Simulation summary

At the r²SCAN level, CuNi3O6 in R3 shows a theoretical E_g of 0.00 eV.
At the HSEsol level, Li4AgI5 in I-4 shows a theoretical E_g of 4.50 eV.
At the r2SCAN+U level, CsMnVO4 in P1 shows a theoretical E_g of 3.05 eV.
According to HSE06, KTlO in C2/m has a theoretical E_g of 1.85 eV.
According to r2SCANh, Sr2TaO3N in I4mm has a theoretical E_g of 2.57 eV.
According to PBE, YIrGa in Pnma has a theoretical E_g of 0.00 eV.
According to r2SCAN+rVV10, Mg4CdS5 in C2/m has a theoretical E_g of 2.56 eV.
According to PBE, PrRh2B2 in Fddd (no spin) (remark: 4f levels left out) has a theoretical E_g of 0.00 eV.
At the PBE level, Sc2Be15Al2 in R-3m shows a theoretical E_g of 0.00 eV.
According to r2SCANh, Ruddlesden–Popper Sr3Ti2O7 in I4/mmm has a theoretical E_g of 3.21 eV. In experiments on Sr3Ti2O7 (I4/mmm), the band gap is 3.2 eV (layered perovskite).
According to r²SCAN, Cs2CN2 in C2/m has a theoretical E_g of 3.01 eV.
According to vdW-DF-cx, KCaBi in P4/nmm has a theoretical E_g of 1.03 eV.